Co2ZnSi2 (#127)
functional: SCAN+rVV10
D(E) averaged from about 0.2 eV below to about 0.2 eV above EF: 0.308 states/eV per atom

Y2B (#166)
functional: rev-vdW-DF2
D(E) averaged from about 0.2 eV below to about 0.2 eV above EF: 1.783 states/eV per atom
average band velocity magnitude at EF: 1.760 10⁵ m/s

InScCu2O2Te2 (#99)
functional: MS0
D(E) averaged from about 0.2 eV below to about 0.2 eV above EF: 0.228 states/eV per atom

PtGaAl2 (#63)
functional: hybrid DFT (HSE06)
D(E) averaged from about 0.2 eV below to about 0.2 eV above EF: 0.209 states/eV per atom